Within DFT-r2SCAN, Li3Mn2SnAs [P4/nmm] is found to have a mass per unit volume of 4.33 g/cm³, a formation energy with respect to competing phases of 23 meV/atom and a cohesive energy of the solid of 2.95 eV/atom.
Al3B4GdO12 [#155] was studied in DFT-PBE, where its mass per unit volume equals 4.21 g/cm³, its formation energy with respect to competing phases equals -1 meV/atom and its cohesive energy of the solid equals 6.62 eV/atom.
Within DFT-r2SCAN, Cu9Ga8Sr2 [#166] is found to have a mass per unit volume of 7.41 g/cm³, a formation energy with respect to competing phases of 58 meV/atom, a cohesive energy of the solid of 3.45 eV/atom and a total density of states (TDOS) at E_F of 0.38 per eV per atom.
Within r2SCAN+rVV10, As3IS6 [#2] is found to have a mass per unit volume of 3.17 g/cm³, a formation energy with respect to competing phases of 100 meV/atom and a cohesive energy of the solid of 2.95 eV/atom.
Ca2Ni4P3Si [#99] was studied in DFT-r2SCAN, where its mass per unit volume equals 5.06 g/cm³, its formation energy with respect to competing phases equals 12 meV/atom, its cohesive energy of the solid equals 4.63 eV/atom and its total density of states (TDOS) at E_F equals 0.51 per eV per atom.
Within DFT-r2SCAN, LiMnPdSn [F-43m] is found to have a mass per unit volume of 7.44 g/cm³, a formation energy with respect to competing phases of -38 meV/atom, a cohesive energy of the solid of 3.53 eV/atom and a total density of states (TDOS) at E_F of 0.24 per eV per atom.
As2Rh4SbSr [#123] (spin-unpolarized) was studied in DFT-r2SCAN, where its mass per unit volume equals 8.36 g/cm³, its cohesive energy of the solid equals 4.70 eV/atom and its total density of states (TDOS) at E_F equals 0.35 per eV per atom.
Within r2SCAN+rVV10, BaP2S6Sn [#4] is found to have a mass per unit volume of 3.46 g/cm³, a formation energy with respect to competing phases of 8 meV/atom and a cohesive energy of the solid of 4.03 eV/atom.